Simulation summary

| Compound | Symmetry | System | Method | net magnetic moment μ [μ_B/atom] |
|---|---|---|---|---|
| (010) CoPt$_{5}$ surface | Cmmm | 17.4 Å thick film | r2SCAN | 0.57 |
| (100) TaMnPt$_{2}$ surface | I4/mmm | 3.9 Å thick film | BEEF-vdW | 0.99 |